Simulation summary

Task: estimate the r²SCAN result for substitutional S at the Σ5(210)[001] symmetric tilt grain boundary in fcc Cu (GB area per S atom 0.14 nm², pulled perpendicular to the GB at 0 K with Poisson contraction suppressed, GBs spaced 12 Å apart in a 30-site bicrystal of minimum transverse size 3.6 Å) (remark: not checked against measurements; less sure, as a step didn't converge; the boundary with S gave way in part first, so it may depend much on the loading steps).
Answer: relative change in ideal tensile strength σ_max from the clean-boundary value -28.8 %